Calculated properties

LC-ωPBE-D3(BJ)/SMD//B3LYP-D4 run on Si-Si dimer bond cleavage by aqueous HF2⁻ at SiH-Si in the H-terminated nine-atom Si(100) cage cluster model of silicon, associative attack at 1 molar etchant, with 3 more water molecules included explicitly (remark: this method missed its lab check; the change with temperature is unreliable) finished: log10 of the reaction rate per bond in 1/s from the Eyring equation at 80 °C with 1 M etchant = -2.8